Computed values

compound & theory & remark & activation barrier from the adsorbed reactant [eV] \\
\hline
CH$_{3}$C(CH$_{3}$)NCCH$_{2}$* → CH$_{3}$CCH$_{3}$* + CH$_{2}$CN* on the Al/Cu-terminated η2-CuAl(001) surface, indexed with b < c < a & RPBE//rev-vdW-DF2 & - & 1.21 \\
splitting of chemisorbed SiFI$_{2}$ into adsorbed SiFI and an iodine adatom on Si-terminated Mo$_{5}$Si$_{3}$(110) & r2SCAN+rVV10//rev-vdW-DF2 & the same calculation in rev-vdW-DF2 missed its lab check; further bonds break past the saddle & 0.12 \\